We ran r2SCAN meta-GGA on Ge3Yb2Zn3 (C2/m) and found that its states at the Fermi level is 0.55 per eV per atom.
When Cl4INaPb2 (C2/m) is calculated with r²SCAN+rVV10, the band centre from the valence band top (filled shells, Cl 3p) is -2.58 eV.